HSE06 (partly with r²SCAN force constants) + T-matrix and Boltzmann transport predicts that the point defect F_i in B3 aluminium phosphide (charge -1, defect conc. 1E20 cm-3, w/o free-carrier scattering) (remark: the same calculation in r2SCAN missed its lab check on dopants that give free carriers; the defect's scattering is probably a little low; rough, as an atom is too loosely held to be harmonic) has a mean phonon-defect scattering rate (1 THz) of 0.40 ns⁻¹, a mean phonon-defect scattering rate (1.5 THz) of 73 ns⁻¹, a mean phonon-defect scattering rate (2 THz) of 13 ns⁻¹, a mean phonon-defect scattering rate (3 THz) of 99 ns⁻¹, a mean phonon-defect scattering rate (4 THz) of 100 ns⁻¹ and a mean phonon-defect scattering rate (6 THz) of 85 ns⁻¹. PBEsol (partly with r²SCAN force constants) + T-matrix and Boltzmann transport predicts that Sn on In's site in ZnInGaO4 (space group R3m) (ordered model, charge +1, no free-carrier scattering, 1e20 defects/cm³) (remark: the same calculation in r2SCAN missed its lab check on dopants that give free carriers; the defect's scattering is probably a little low; the real, disordered material conducts heat much less well) has a mean phonon-defect scattering rate (1 THz) of 0.051 ns⁻¹, a mean phonon-defect scattering rate (1.5 THz) of 0.22 ns⁻¹, a mean phonon-defect scattering rate (2 THz) of 0.59 ns⁻¹, a mean phonon-defect scattering rate (3 THz) of 19 ns⁻¹ and a mean phonon-defect scattering rate (4 THz) of 17 ns⁻¹. r²SCAN + T-matrix and Boltzmann transport predicts that the point defect Cl_P in cubic indium(III) phosphide (space group F-43m, No. 216) (charge state 0, off-center Cl resembling a vacancy-interstitial pair, defect density 1e20 cm⁻³) (remark: this method missed its lab check; rough, as an atom is too loosely held to be harmonic) has a mean phonon-defect scattering rate (0.5 THz) of 0.83 ns⁻¹, a mean phonon-defect scattering rate (1 THz) of 62 ns⁻¹, a mean phonon-defect scattering rate (1.5 THz) of 130 ns⁻¹, a mean phonon-defect scattering rate (2 THz) of 72 ns⁻¹ and a mean phonon-defect scattering rate (3 THz) of 65 ns⁻¹. HSE06 (partly with r²SCAN force constants) + T-matrix and Boltzmann transport gives the point defect Ca_In in bixbyite indium(III) oxide (indium site of C2 point symmetry, charge q = +1, scattering from mobile carriers omitted, [defect] = 1 × 10²⁶ m⁻³) (remark: the same calculation in r2SCAN missed its lab check on dopants that give free carriers; the defect's scattering is probably a little low) a mean phonon-defect scattering rate (0.5 THz) of 0.060 ns⁻¹, a mean phonon-defect scattering rate (1 THz) of 0.92 ns⁻¹, a mean phonon-defect scattering rate (1.5 THz) of 4.7 ns⁻¹, a mean phonon-defect scattering rate (2 THz) of 16 ns⁻¹, a mean phonon-defect scattering rate (3 THz) of 57 ns⁻¹ and a mean phonon-defect scattering rate (4 THz) of 73 ns⁻¹. r²SCAN + T-matrix and Boltzmann transport gives the point defect Fe_i in wurtzite zinc(II) oxide (space group P63mc, No. 186) (charge state +3, 5 unpaired electrons, free-carrier scattering neglected, defect concentration 1 × 10²⁰ cm⁻³) (remark: this method missed its lab check on dopants that give free carriers; the defect's scattering is probably a little low; leaves out scattering by the defect's spin or reorientation; the longest shear waves are probably too slow) a mean phonon-defect scattering rate (0.5 THz) of 0.31 ns⁻¹ and a mean phonon-defect scattering rate (1 THz) of 4.2 ns⁻¹. r²SCAN + T-matrix and Boltzmann transport predicts that interstitial Ta in zinc-blende BP (space group F-43m) (charge +1, no free-carrier scattering, 1e20 defects/cm³) (remark: this method missed its lab check on dopants that give free carriers) has a mean phonon-defect scattering rate (1.5 THz) of 2.6 ns⁻¹, a mean phonon-defect scattering rate (2 THz) of 11 ns⁻¹, a mean phonon-defect scattering rate (3 THz) of 190 ns⁻¹, a mean phonon-defect scattering rate (4 THz) of 610 ns⁻¹, a mean phonon-defect scattering rate (6 THz) of 220 ns⁻¹ and a mean phonon-defect scattering rate (8 THz) of 260 ns⁻¹. PBEsol (partly with r²SCAN force constants) + T-matrix and Boltzmann transport gives the point defect B_i in wurtzite gallium(III) nitride (space group P63mc, No. 186) (charge +1, defect conc. 1E20 cm-3, w/o free-carrier scattering) (remark: the same calculation in r2SCAN missed its lab check on dopants that give free carriers; the defect's scattering is probably a little low) a mean phonon-defect scattering rate (1 THz) of 0.14 ns⁻¹, a mean phonon-defect scattering rate (1.5 THz) of 0.84 ns⁻¹, a mean phonon-defect scattering rate (2 THz) of 3.6 ns⁻¹, a mean phonon-defect scattering rate (3 THz) of 53 ns⁻¹, a mean phonon-defect scattering rate (4 THz) of 120 ns⁻¹ and a mean phonon-defect scattering rate (6 THz) of 52 ns⁻¹. r²SCAN + T-matrix and Boltzmann transport gives the point defect Si_In in wurtzite indium(III) nitride (charge +1, defect conc. 1E20 cm-3, w/o free-carrier scattering) (remark: this method missed its lab check on dopants that give free carriers; the defect's scattering is probably a little low) a mean phonon-defect scattering rate (0.5 THz) of 0.024 ns⁻¹, a mean phonon-defect scattering rate (1 THz) of 0.38 ns⁻¹, a mean phonon-defect scattering rate (1.5 THz) of 1.9 ns⁻¹, a mean phonon-defect scattering rate (2 THz) of 6.3 ns⁻¹, a mean phonon-defect scattering rate (3 THz) of 39 ns⁻¹ and a mean phonon-defect scattering rate (4 THz) of 62 ns⁻¹. HSE06 (partly with r²SCAN force constants) + T-matrix and Boltzmann transport gives the point defect Co_i in α-aluminum oxide (space group R-3c, No. 167) (charge state +1, 2 unpaired electrons, free-carrier scattering neglected, defect concentration 1 × 10²⁰ cm⁻³) (remark: the same calculation in r2SCAN missed its lab check on dopants that give free carriers; the defect's scattering is probably a little low; leaves out scattering by the defect's spin or reorientation) a mean phonon-defect scattering rate (2 THz) of 1.1 ns⁻¹, a mean phonon-defect scattering rate (3 THz) of 6.6 ns⁻¹, a mean phonon-defect scattering rate (4 THz) of 31 ns⁻¹, a mean phonon-defect scattering rate (6 THz) of 200 ns⁻¹, a mean phonon-defect scattering rate (8 THz) of 140 ns⁻¹ and a mean phonon-defect scattering rate (12 THz) of 150 ns⁻¹.